BeGaAlGeN4 (I-4), (112) surface; DFT (r2SCAN) (remark: may be polar); specific surface energy 3.2 J/m²
LaScGe (Pnma), (101) surface; DFT (r2SCAN); specific surface energy 1.0 J/m²
PtGa (Pnma), (011) surface; DFT (r2SCAN); specific surface energy 1.1 J/m²
AcO (P-3m1), (0001) surface; r2SCAN+rVV10; specific surface energy 0.8 J/m²
Bi23MoAs8Te24 (Cm), (110) surface; r2SCAN+rVV10; specific surface energy 0.4 J/m²
MgBeS2 (I-42d), (103) surface; DFT (r2SCAN); specific surface energy 0.8 J/m²
CuBe2GaTe4 (I-42m), (102) surface; r2SCAN+rVV10; specific surface energy 0.5 J/m²
NaSc3Ti6Ta4NS25 (P3), (0001) surface; DFT (r2SCAN); specific surface energy 0.1 J/m²
orthorhombic Mn2B, (012) surface; DFT (r2SCAN); specific surface energy 2.6 J/m²
NdAgCl4 (I41/a), (112) surface; r2SCAN+rVV10 (remark: perhaps lowered by a distortion); specific surface energy 0.4 J/m²
Sc2ZrWRu4 (R-3m), (11-20) surface; DFT (r2SCAN); specific surface energy 2.4 J/m²
NbV2Si (P42/mmc), (112) surface; DFT (r2SCAN); specific surface energy 2.2 J/m²
MgInO(BO3) (Pnma), (210) surface; r2SCAN+rVV10; specific surface energy 1.0 J/m²
ZrCo (Cmcm), (101) surface; DFT (r2SCAN); specific surface energy 1.9 J/m²
pyrochlore Ho2V2O7, (111) surface; DFT (r2SCAN); specific surface energy 1.0 J/m²
Ca6MnN5 (P63/mcm), (10-13) surface; DFT (r2SCAN) (remark: may be polar); specific surface energy 1.1 J/m²